When an ordered monolayer of the phosphonic acid C7H9O3P (R-PO(OH)2 → RPO3H* + ½ H2, R = benzyl) on unmodified tungsten (110) (3.54 × 10¹⁴ molecules/cm², 1 per cell) is calculated with r2SCAN+rVV10 on rev-vdW-DF2 geometries (remark: this kind of calculation missed its lab check; such changes were mostly too negative), the change in work function on coating is -2.70 eV. When Al_C in 4H-carborundum (4H, Al on the C(h) site, off-center (interstitial–vacancy-like), q = +4, 1 unpaired electron, 1×10²⁰ cm⁻³, no free-carrier scattering, direction-averaged) is calculated with r2SCAN + T-matrix and Boltzmann transport (remark: this method missed its lab check on dopants that give free carriers; the defect's scattering is probably a little low; leaves out scattering by the defect's spin or reorientation; rough, as its electronic state depends on the k-points), the lattice thermal conductivity at 300 K (with only the defect's force-constant change) is 129 W/(m K). When Al adatom (single) on Al(111), top layer Al_3Zr in composition is calculated with transition-state theory on PBEsol with r2SCAN+rVV10's prefactor (remark: not checked against measurements; the added element's arrangement is assumed), the rate per path of hopping in the easiest direction (25 °C) is 1.5e+10 s⁻¹, the rate per path of hopping in the easiest direction (100 °C) is 4.8e+10 s⁻¹ and the rate per path of hopping in the easiest direction (250 °C) is 1.8e+11 s⁻¹. When N on O's site near the interface of amorphous HfO2 on amorphous InGa3Zn2O8 (1.9 Å into the amorphous HfO2 from interface 1, at a site bonded to 3 Hf + 1 Zn) is calculated with HSE06 (remark: one site in one model), the net spin moment (charge state -1) is 0.00 μB, the length of the N atom's shortest bond, to Zn (charge state -1) is 2.015 Å and the intrinsic atomic orbital (IAO) charge of the N atom (charge state -1) is -1.01 e. We ran rev-vdW-DF2 on Mo(N(CH3)2)4 adsorbed on Mo(321) precovered with 7.2 C per nm² (1.67 nm² cell) (remark: this method missed its lab check on clean surfaces; the surface itself rearranges; an adsorbed state may be short-lived) and found that its adsorption energy (negative if bound) is -4.53 eV. When B bound to the C vacancy in VC (vanadium monocarbide) [Fm-3m] is calculated with PBEsol on rescaled r2SCAN geometries (remark: not checked against measurements; run without spin, though r2SCAN would give the crystal moments), the log10 of the vacancies per host atom needed to trap half of the B (100 °C) is -11.5, the log10 of the vacancies per host atom needed to trap half of the B (400 °C) is -6.4 and the log10 of the vacancies per host atom needed to trap half of the B (800 °C) is -4.1. We ran r2SCAN+rVV10 on the reaction SiH3* → SiH2* + H* (decomposition of an adsorbed fragment; the group's H moves to a surface As atom that is three or more bonds from its site, and its Si atom bonds to a surface Ga atom that is two bonds from its site) at a threefold atom at the trench's edge and the dimer atom that it bears (Ga-SiH3 and As-H) on otherwise clean GaAs(001)-β2(2×4) surface (2.55 nm² slab cell) (remark: not checked against measurements) and found that its reaction energy is 0.90 eV. We ran HSE06 on O interstitial in amorphous InGaZnO4 (cooling rate 270 K/ps) (at a site where it rests at charge 0 as a peroxide ion, with O bonded to Zn at 2.01 Å, Zn at 2.05 Å, In at 2.34 Å, and O bonded to Zn at 2.06 Å, Ga at 2.14 Å, Fermi level at the conduction band minimum, against ½O2) (remark: a learned potential made the glass; not checked against measurements, and a related check on crystals missed; one site in one model) and found that its formation energy (charge -2) is -1.15 eV. We ran harmonic transition-state theory on RPBE//rev-vdW-DF2 on bond scission in Mo(NH2)(PF3)4* to give Mo(PF3)4* and NH2* on a β-Mo2N(001) slab terminated by Mo and N atoms (remark: only an estimate, as no saddle converged) and found that its log10 of the forward rate constant in s⁻¹ (200 °C) is 0.7, its log10 of the forward rate constant in s⁻¹ (300 °C) is 3.0, its log10 of the forward rate constant in s⁻¹ (400 °C) is 4.6 and its log10 of the backward rate constant in s⁻¹ (300 °C, per site at unit coverages) is -2.7. When N_i in stibnite antimony(III) sulfide is calculated with DD-RSH-CAM (remark: a lower state may be missing; this method missed its lab check), the transition level above valence band (+3/-1) is 0.57 eV, the transition level below conduction band (+3/-1) is 1.24 eV, the transition level above valence band (-1/-3) is 1.34 eV and the transition level below conduction band (-1/-3) is 0.47 eV. We ran HSE06 on r2SCAN geometries on an O atom (bonded to 1 In and 2 Ga; 3.12 Å from the defect) (the lower in coupling of 2 such) at interstitial H (charge -1; as a hydroxyl; nearest metals Ga at 2.4 Å, In at 2.6 Å, Ga at 2.7 Å, Ga at 2.9 Å and Ga at 2.9 Å) in amorphous In-Ga oxide (In:Ga = 1:5) (remark: such values missed their lab check; a learned potential made the glass; metals trap two of the electrons, and in HSE06 such forms are almost never as stable as charge +1) and found that its quadrupole coupling C_Q of ¹⁷O is 3.12 MHz. When a free-standing ZrO2 slab (parent phase: antipolar orthorhombic Pbca, orientation: (211), cation layers: 5) (indexed using lattice parameters 10.1, 5.3 and 5.1 Å, applied biaxial strain of +1.5%, nothing adsorbed) is calculated with LDA on r2SCAN+rVV10 geometries (remark: not checked against measurements; it may have no barrier to the lower form; only metastable), the surface energy (mean of both faces, relative to the equally strained crystal) is 1.49 J/m2, the energy relative to the bulk monoclinic (P21/c) phase without strain is 502.1 meV per cation and the magnitude of the difference between its faces' vacuum levels is 0.00 eV. When the gas-phase reaction TaCpCl4 → TaCpCl3 + Cl is calculated with PBE0-D3(BJ), the reaction entropy at 298 K and 1 bar is 142 J/(mol K). We ran r²SCAN on nitrogen substituting for oxygen in amorphous gallium zinc oxide with Ga:Zn = 1:1 (at an O site with original bond lengths of 1.85 and 1.89 Å (Ga–O) and 1.97 Å (Zn–O)) (remark: a learned potential made the glass; not checked against measurements, and a related check on crystals missed; a single hole may be bound too weakly; one site in one model; includes a lasting rearrangement of the glass) and found that its effective correlation energy U is 0.29 eV. When the gas-phase dissociative ionization e⁻ + GaCl3(NHMe2) → GaCl3 + HNMe2⁺ + 2 e⁻ is calculated with CCSD(T)//ωB97X-D3(BJ) (remark: not checked against measurements), the thermochemical threshold energy at 0 K is 9.99 eV. We ran r2SCAN with HSE06 band edges on Nb_Ge in diamond-cubic germanium [Fd-3m] (remark: an unsure finite-size correction; this method missed its lab check on levels) and found that its zero phonon line (electron capture at charge 0) is 0.60 eV. We ran ωB97X-D3(BJ) on the gas-phase reaction Hf(N(CH3)2)3Cp + cyclo[NHSiH2NHSiH2] → Hf(NHSiH2NHSiH2(cyclo[CHCHCHCHCH]))(N(CH3)2)3 (second reactant: a molecular model of a silazane ring of two Si; surface modeled: silicon nitride) (remark: the new group bends back onto the metal, which a surface may not allow) and found that its Hirshfeld charge on the Hf in the product is 0.69 e and its Hirshfeld charge on the Si at the reaction site in the product is 0.38 e. We ran r2SCAN on PBEsol geometries on amorphous solid Ir50Ta50 (rapidly cooled from the liquid state) (remark: a learned potential made the glass) and found that its rough share of the projected density of states at the Fermi level (on Ir) is 43 % and its rough share of the projected density of states at the Fermi level (on Ta) is 57 %. We ran r²SCAN on wurtzite ZnO doped with 8.33% Ca on the cation sites (+3% biaxially strained (0001) film, disorder represented by a single Zn44Ca4O48 SQS, concerted polarization flip through the flat-layered hexagonal structure) (remark: the same calculation in r2SCAN+rVV10 missed its lab check; real films switch at far lower fields) and found that its intrinsic coercive field from the path's steepest slope (forward) is 14.0 MV/cm and its intrinsic coercive field from the path's steepest slope (backward) is 14.0 MV/cm. When the gas-phase reaction SiHCl3 + (CH3)3CNH2 → SiHCl2NHC(CH3)3 + HCl is calculated with transition-state theory with Eckart tunneling on r2SCAN-D4//ωB97X-D3(BJ) (remark: the same calculation in ωB97M-V missed its lab check on rates), the log10 of the rate constant in cm³ molecule⁻¹ s⁻¹ (100 °C, high-pressure limit) is -19.2, the log10 of the rate constant in cm³ molecule⁻¹ s⁻¹ (200 °C, high-pressure limit) is -18.5, the log10 of the rate constant in cm³ molecule⁻¹ s⁻¹ (300 °C, high-pressure limit) is -18.0 and the log10 of the rate constant in cm³ molecule⁻¹ s⁻¹ (400 °C, high-pressure limit) is -17.6. We ran BEEF-vdW on rev-vdW-DF2 geometries on an ordered monolayer of the carboxylic acid C5H10O2 (R-COOH → RCOO* + ½ H2, R = butyl) on bare Cu(110) (5.58 molecules per nm², 1 per cell) (remark: not checked against measurements; a thicker slab binds a little more weakly) and found that its reaction energy per molecule (from the uncoated surface and the gas, negative if favourable) is -0.95 eV. We ran rev-vdW-DF2 on the band of the O-H stretch of weakly hydrogen-bonded OH bonded to Si (the lower in wavenumber of 2 such; one mode per cell) at the reacting site before the step O-Hf(C5H5)2Cl* + H2O → O-Hf(C5H5)2(OH)* + HCl (earlier: HfCp2Cl2 binds at O-H and loses Cl as HCl) on α-cristobalite SiO2(101) with a single-silanol density of 4.9 nm⁻² (lateral cell size 1.6 nm²) (remark: not checked against measurements) and found that its infrared intensity (per cell, field normal to the surface) is 100 km/mol. We ran binary-encounter-Bethe (BEB) theory on G0W0 levels//ωB97X-D3(BJ) on gaseous SnBrI (name: bromoiodotin) (remark: not checked against measurements) and found that its total electron-impact ionization cross section at 10 eV is 0.217 Å², its total electron-impact ionization cross section at 12 eV is 1.87 Å², its total electron-impact ionization cross section at 15 eV is 4.86 Å², its total electron-impact ionization cross section at 20 eV is 8.70 Å², its total electron-impact ionization cross section at 30 eV is 12.8 Å² and its total electron-impact ionization cross section at 50 eV is 14.8 Å². We ran HISS on a V_Si(H)_2 complex in the near-interface region of Si4O5N2 on Si(001) (1.0 Å deep in Si, measured from interface 1) (remark: one site in one model; not checked against measurements) and found that its binding energy (positive if bound) relative to 2 free H atoms (charge +1 before and after) is 5.83 eV. We ran B3LYP-D4/C-PCM on the third transition state in the aqueous cleavage of the Si-Si bond of Si(SiH3)2F-SiH3 (a cluster model of silicon) by water (helped by H3PO4) (3 further explicit waters, etchant at 1 mol/L, associative path; at this point: 2 H transfers) and found that its Si-Si distance (bond to the leaving group) is 4.146 Å and its magnitude of the imaginary frequency is 784 cm-1. We ran LDA on perovskite GdScO3 ((110) film at 0% biaxial strain, space group P-1, pseudocubic axes a ≤ b) (remark: not checked against measurements) and found that its lattice constant a is 3.900 Å, its lattice constant b is 3.907 Å, its lattice constant c is 3.904 Å, its volume per formula unit is 59.45 Å³, its mean bond angle at the anions that join octahedra is 141.4 degrees and its largest deviation of a cell angle from 90° is 1.5 degrees. When a single Ti adatom at a square-microfacet (A-type) step on the Rh(111) surface is calculated with RPBE, the energy at the step's foot relative to the terrace is -0.781 eV. When B on a Si site at the Si-terminated CoSi2(111)/bcc Ta(110) coincidence interface (one solute per 1.22 nm² of interface, lattice-matched at 5:8 surface cells with a 24.7° twist, mismatch strain of 0.5% and -1.5% taken up by Ta) is calculated with r²SCAN (remark: this method missed its lab check; an idealized interface, with no sites tried inside the Ta; the conductor would break within itself first), the Rice-Wang change in the work of separation per solute atom (negative if embrittling) (solute on the CoSi2 fracture surface) is 0.62 eV and the change in the work of separation per area (solute on the CoSi2 fracture surface) is 0.08 J/m². When randomly placed Ag atoms on Ru sites in Ru [P63/mmc] (12.0 per 100 lattice sites, atoms at rest, averaged over directions) is calculated with PBEsol + Kubo-Greenwood, the residual resistivity is 49.0 μΩ cm and the residual resistivity per defect concentration is 4.1 μΩ cm per % of sites. When the C_O-F_O complex in ferroelectric orthorhombic hafnium dioxide (charge +2, spin 1/2, on the O site with 3 Hf at a mean 2.10 Å and the O site with 3 Hf at a mean 2.10 Å, about C1 symmetry, nucleus: F with 3 Hf at 2.15 to 2.43 Å, part of the defect, 2.76 Å from the atom with the most spin) is calculated with r2SCAN on HSE06 geometries (remark: the electron may be partly the host's own; in a test radical the isotropic part was over 25% off the all-electron value), the isotropic ¹⁹F hyperfine coupling a is 64.8 MHz and the axial ¹⁹F hyperfine coupling b (A∥ = a + 2b) is 20.0 MHz. We ran r2SCAN+rVV10 on a double Cl substitution at adjacent upper and lower S sites of an isolated 2H-WS2 monolayer (remark: not checked against measurements) and found that its formation energy when neutral (from Cl2 gas and α-S) is 2.64 eV. When the gas-phase protolysis Sn(CH3O)Cl3 + CH3OH → Sn(CH3O)2Cl2 + HCl is calculated with r2SCAN-D4//ωB97X-D3(BJ) (remark: the same calculation in ωB97M-V missed its lab check on activation energies; the saddle lies below the separated products), the activation enthalpy at 298 K (from separated reactants, singlet path) is 25.3 kJ/mol.